First-principles data

According to r2SCAN, the (110) face of chalcopyrite copper gallium diselenide has an E_vac − E_VBM of 5.3 eV.

According to r2SCAN+U+rVV10, the (110) face of O6Ti2V (P42/mnm, tetragonal) has an E_vac − E_VBM of 6.2 eV.

According to r2SCAN, the (111) face of Bi2CaMn3O11 (Pn-3, cubic) has an E_vac − E_VBM of 6.5 eV.

According to r2SCAN, the (110) face of gallium nitride (Pm-3n, cubic) has an E_vac − E_VBM of 5.8 eV. In the lab, GaN (P63mc) shows an ionisation energy of 7.5 eV (p-type; sum of electron affinity and band gap).

At the r2SCAN level, the (0001) face of Al4Ga2O9 (P-3c1, trigonal) shows an E_vac − E_VBM of 6.8 eV.

According to r2SCAN+rVV10, the (10-1) face of AsS2 (P21, monoclinic) has an E_vac − E_VBM of 5.7 eV.

According to r2SCAN, the (100) face of AcAs (Fm-3m, cubic) has an E_vac − E_VBM of 3.7 eV.

According to r2SCAN, the (111) surface of Ba2CuNbO6 (Fm-3m) has an E_vac − E_VBM of 4.9 eV.

According to r2SCAN+U+rVV10, the (100) surface of FeReO5 (C2/c) has an E_vac − E_VBM of 7.4 eV.

According to r2SCAN+rVV10, the (010) surface of Cs2Ge2SiO7 (C2/c) has an E_vac − E_VBM of 3.9 eV.

At the PBEsol level, the (10-10) face of CuO3Ta (R-3c, rhombohedral) shows an E_vac − E_VBM of 5.1 eV.

According to r2SCAN, the (110) face of magnesium germanium nitride (I-42d, tetragonal) has an E_vac − E_VBM of 5.5 eV.